transition-state theory on rev-vdW-DF2//r²SCAN+rVV10 run on a-Ta2O5 slab with 4.7 surface OH per nm², reaction C5H13O2Si* + H2O → C5H14O3Si + H* at a full inhibitor layer of trimethoxy(propyl)silane (bound by Si(nPr)(OMe)3 + H* → SiC5H13O2* + CH4O; 1.6 per nm²), A = 1.27 nm², P = 10 Pa (remark: r2SCAN+rVV10 missed its lab check on layers' densities and losses; one patch of a glass that a learned potential made; other bonds change too; the loss may only thin the layer; the slab has a lower form; with estimated vibrations) finished: log10 of the net rate per site in s⁻¹, ignoring competing reactions (150 °C) = -22.1, log10 of the net rate per site in s⁻¹, ignoring competing reactions (250 °C) = -17.7, log10 of the net rate per site in s⁻¹, ignoring competing reactions (350 °C) = -14.7, log10 of the net rate per site in s⁻¹, ignoring competing reactions (450 °C) = -12.6